First-principles data

## LaNiAgSi2 (P4/nmm)
PET-OMat-S (machine-learned potential) results
lowest ω_opt(Γ) (< 0 if imaginary): 90.06 cm-1

## Mn₂Fe (C2/m)
DFT (PBEsol) results
lowest ω_opt(Γ) (< 0 if imaginary): 166.8 cm-1

## ordered In₀.₆Ga₀.₄P₀.₈Sb₀.₂ (Cm)
DFT (PBEsol) results
lowest ω_opt(Γ) (< 0 if imaginary): 51.13 cm-1

## V₂Pt₃ (I4/mmm)
MEAM (force field) results
lowest ω_opt(Γ) (< 0 if imaginary): 97.53 cm-1

## ZrCu₂Si₂ (I4/mmm)
DFT (PBEsol) results
lowest ω_opt(Γ) (< 0 if imaginary): 150.8 cm-1

## LaY₄Ag (P4/mmm)
MACE-MPA-0 (machine-learned potential) results
lowest ω_opt(Γ) (< 0 if imaginary): 47.27 cm-1

## Ag₈Cu (P-1)
EAM (force field) results
lowest ω_opt(Γ) (< 0 if imaginary): 67.98 cm-1

## V4SbSe8 (F-43m)
PET-OMat-S (machine-learned potential) results
lowest ω_opt(Γ) (< 0 if imaginary): 29.42 cm-1

## TiFe₂Co₅ (I4/mmm)
DFT (PBEsol) results
lowest ω_opt(Γ) (< 0 if imaginary): 173.1 cm-1

## Sr₂AuN (P2₁/m)
PET-OMat-S (machine-learned potential) results
lowest ω_opt(Γ) (< 0 if imaginary): 41.34 cm-1

## Sr₂OPo (P4/nmm)
PET-MAD-S 1.6+D3(BJ) (machine-learned potential) results
lowest ω_opt(Γ) (< 0 if imaginary): 38.47 cm-1

## Rh2Pt (Pnma)
PET-OMat-S (machine-learned potential) results
lowest ω_opt(Γ) (< 0 if imaginary): 82.47 cm-1

## TaWMo₂ (P4/mmm)
DFT (PBEsol) results
lowest ω_opt(Γ) (< 0 if imaginary): 115.5 cm-1

## Ba₂Hf₃O₈ (C2/m)
SevenNet-0 (machine-learned potential) results
lowest ω_opt(Γ) (< 0 if imaginary): 77.74 cm-1

## SrLaAu₃ (Cmcm)
DFT (PBEsol) results
lowest ω_opt(Γ) (< 0 if imaginary): 26.73 cm-1

## ordered In₀.₅Ga₁.₅NSb (Cm)
MACE-MPA-0 (machine-learned potential) results
lowest ω_opt(Γ) (< 0 if imaginary): 42.42 cm-1

## magnesium molybdate (MgMoO₄) (C2/c)
PET-MAD-S 1.6+D3(BJ) (machine-learned potential) results
lowest ω_opt(Γ) (< 0 if imaginary): 112.0 cm-1

## AgZn4 (C2/m)
PET-MAD-S 1.6 (machine-learned potential) results
lowest ω_opt(Γ) (< 0 if imaginary): 79.86 cm-1

## SrAg₂Al₂ (P4/nmm)
DFT (PBEsol) results
lowest ω_opt(Γ) (< 0 if imaginary): 56.44 cm-1

## InAl₂As₃ (Pmn2₁)
PET-OMat-S (machine-learned potential) results
lowest ω_opt(Γ) (< 0 if imaginary): 46.33 cm-1

## Cs₄RhO₄ (I4/m)
DFT (PBEsol) results
remark: not the ground state
lowest ω_opt(Γ) (< 0 if imaginary): 48.37 cm-1

## MgNd2TiO6 (P21/c)
rigid-ion Morse (force field) results
lowest ω_opt(Γ) (< 0 if imaginary): 72.65 cm-1

## Mg₂Zn₃Ga₄ (Fmmm)
DFT (PBEsol) results
lowest ω_opt(Γ) (< 0 if imaginary): 35.54 cm-1

## MgPd₂Ag₆ (C2/m)
EAM (force field) results
lowest ω_opt(Γ) (< 0 if imaginary): 85.30 cm-1